Calculated properties

Within DFT (r2SCAN), Ti3VFe4 in P4/mmm (remark: doubtful: it includes the strain energy of another functional's geometry) is found to have a formation energy per atom of -0.14 eV/atom.
Zr3PtS8 in P-3m1, No. 164 was studied in r2SCAN+D3(BJ), where its formation energy per atom equals -1.52 eV/atom.